Calculated properties

At the PBEsol level, Er incorporated on the C sublattice in 4H-SiC in P63mc, hexagonal (4H crystal, defect of charge +2 and spin 2S = 1, Er sitting off the k-type C lattice site) (remark: from a small supercell, whose images affect the defect strongly) shows an erbium–silicon separation for the 3rd to 4th closest Si atoms in the combined coordination environment of Er and its starting site of 2.66 Å and a k_stretch(Er–Si) for the 3rd–4th closest Si to Er among those adjacent to it or to its initial site of 7.5 eV/Å².